Task: estimate the DFT-PBE result for Sr2W6P9 [P-62m] (no spin).
Answer: density ρ 8.36 g cm⁻³, cohesion energy 5.52 eV/atom and electronic DOS g(E_F) 0.32 per eV per atom

Task: estimate the r2SCAN+rVV10 result for tetragonal La2O2Te [I4/mmm, no. 139].
Answer: density ρ 6.57 g cm⁻³, ΔE vs. competing phases -220 meV per atom and cohesion energy 6.67 eV/atom

Task: estimate the r2SCAN+rVV10 result for spinel CdIn2O4 [Fd-3m, no. 227].
Answer: density ρ 6.99 g cm⁻³, ΔE vs. competing phases -7 meV per atom and cohesion energy 4.32 eV/atom
Measurements on it find a density of 6.92 g/cm³ (spinel, powder).

Task: estimate the DFT-r2SCAN result for TiNi6Si [Fm-3m].
Answer: density ρ 8.17 g cm⁻³, ΔE vs. competing phases 48 meV per atom, cohesion energy 5.06 eV/atom and electronic DOS g(E_F) 0.25 per eV per atom

Task: estimate the DFT-PBE result for CsSc4Ru2Te [Cmcm].
Answer: density ρ 4.51 g cm⁻³, ΔE vs. competing phases -11 meV per atom, cohesion energy 4.82 eV/atom and electronic DOS g(E_F) 0.50 per eV per atom

Task: estimate the DFT-PBE result for MoSiB [Cmcm].
Answer: density ρ 6.74 g cm⁻³, cohesion energy 6.02 eV/atom and electronic DOS g(E_F) 0.45 per eV per atom

Task: estimate the DFT-r2SCAN result for Ti6Ge5 [Ibam].
Answer: density ρ 6.19 g cm⁻³, ΔE vs. competing phases 15 meV per atom, cohesion energy 5.03 eV/atom and electronic DOS g(E_F) 0.85 per eV per atom

Q: What does DFT-r2SCAN give for monoclinic TlHf2ZrS6 [C2/m, no. 12]?
A: The density ρ is 5.22 g cm⁻³, the ΔE vs. competing phases is -5 meV per atom, the cohesion energy is 5.47 eV/atom and the electronic DOS g(E_F) is 0.31 per eV per atom.

Task: estimate the DFT-r2SCAN result for monoclinic Sr3Sn4Se7 [C2, no. 5].
Answer: density ρ 5.16 g cm⁻³, ΔE vs. competing phases 39 meV per atom and cohesion energy 3.82 eV/atom

Task: estimate the DFT-r2SCAN result for monoclinic Cu3Mg2SbO6 [C2/m, no. 12].
Answer: density ρ 5.34 g cm⁻³, ΔE vs. competing phases -23 meV per atom and cohesion energy 4.59 eV/atom

Task: estimate the r2SCAN+rVV10 result for CsMgP [P4/nmm].
Answer: density ρ 3.67 g cm⁻³ and cohesion energy 2.86 eV/atom

Q: What does r2SCAN+rVV10 give for Na2DyCl5 [P21/c]?
A: The density ρ is 2.99 g cm⁻³.